DFT results

compound	system	functional	remark	result
aqueous cleavage of the In-O bond of In(OH)2(H2O)-OSn(OH)3 (a cluster model of an oxide of In, Ga, Zn or Sn, such as IGZO or ITO) by HF with H3O⁺	3 extra explicit H2O, [preassociated etchant] = 1 M, via initial coordination of the entering group to the metal	LC-ωPBE-D3(BJ)/SMD//B3LYP-D4	this method missed its lab check; the change with temperature is unreliable; the metal has fewer neighbors than in many solids, so may react far more easily than its film; the metal may hold too few waters; ωB97M-V's barriers on metals are below measured ones; forms with a further bridge, which can be much lower, were left out	log₁₀(k_TST/s⁻¹) per bond (80 °C, [preassociated etchant] = 1 M) 5.8
amorphous Nb2O5	reaction Nb-O + HBr → Nb-Br + H-O of one molecule with one Nb-O bond, at one 1.91 Å bond picked as typical, with the attacked Nb bonded to 5 O, and the leaving O to 2 Nb at an angle of 151° to the bond, before the molecule comes	r²SCAN+rVV10	a learned potential made the glass	net Bader charge of the niobium atom under attack 2.70 e; partial charge (Bader) on the leaving O -1.18 e
unfunctionalized RuO₂(110)	ordered monolayer of the carboxylic acid C5H10O2 (R-COOH → RCOO* + H*, R = butyl, H* on a surface anion), 5.1 molecules/nm², 2 per cell	BEEF-vdW on rev-vdW-DF2 geometries	not checked against measurements; r2SCAN+rVV10's magnetism here may be an artefact	WF of the uncoated surface 5.78 eV
(0001)-oriented β-Si₃N₄ with 6.0 NH₂ and 6.0 NH surface species per nm²	band of the symmetric N-H stretch of weakly hydrogen-bonded NH2 bonded to Hf and Si (one mode per cell) at the reacting site after the step N-H* + HfCl4 → N-HfCl3* + HCl, in-plane cell area of 1.5 nm²	rev-vdW-DF2	not checked against measurements; the product may have lower forms	out-of-plane IR intensity per cell 0.2 km/mol